First-principles data

HfTiSnS6 (R3), sheet, 2 layers by rVV10 -> hole mass (harmonic mean over directions) 0.284 m_e
Ba3Sr3Ta2N6 (No. 6) by BLYP (remark: doubtful: it includes the strain energy of another functional's geometry) -> energy of mixing from Sr3TaN3 and Ba3TaN3 in the Cmcm structure 12.98 meV/atom
ScZrS(100) surface (No. 129), 9.0 Å thick film by r²SCAN -> density of states within about 0.2 eV of the Fermi level 0.863 states/eV per atom
Pb3O4 (No. 135) by N12 -> computed widest gap near the Fermi level 1.328 eV, computed gap between filled and empty levels 1.328 eV [measured: band gap 2.1 eV (diffuse reflectance spectroscopy)]
RbSrCl2Br(101) surface (No. 127), 7.0 Å thick film by rMS-RPBEl (remark: doubtful: it includes the strain energy of another functional's geometry) -> surface energy 0.14 J/m²
Al2Se3, film with its surfaces parallel to the (110) planes, ≈7 Å thick, Se → Te substitution at the outermost Se sites by HSE -> computed smallest direct gap 2.632 eV
AgNi5Se8 (No. 119) by SG4 -> density of states within about 0.4 eV of the Fermi level 0.660 states/eV per atom
PtSi, film with its surfaces parallel to the (101) planes, ≈8 Å thick, Pt → Ni substitution at the outermost Pt sites by HSE (remark: doubtful) -> computed band gap 0.29 eV
CrAl3 (P63/mmc), (0001) surface, 4.5 Å film by TM (remark: doubtful) -> surface energy 1.45 J/m²
LaWB4 (Cmmm) by PET-OMat-S (machine-learned potential) -> bulk modulus 196 GPa
Ni6SnSe2 (Cm), Bi substituting for Sn, 1 in 4 by r²SCAN -> lattice constant a 5.213 Å, lattice constant b 5.212 Å, lattice constant c 9.630 Å, mean distance from the doped site to its 12 nearest neighbours 2.659 Å, change in volume per atom 1.003 %
Cu3Si(0001) surface (No. 194), 8.1 Å thick film by HSE -> computed band gap 0.00 eV